| Compound | Symmetry | Theory | Remark | Enthalpy of formation [eV per atom] |
|---|---|---|---|---|
| ordered Cd₀.₅Zn₀.₅S | Pmc2₁ | DFT (r2SCAN) | - | -0.90 |
| Au₂SnF₈ | P-1 | rVV10 | - | -1.64 |
| Ga₄Pt₂Pd₂La₃ | Immm | optB88-vdW | doubtful: it includes the strain energy of another functional's geometry | -0.90 |
| Sn₄PtIrSr₂ | Amm2 | DFT (PBEsol) | - | -0.68 |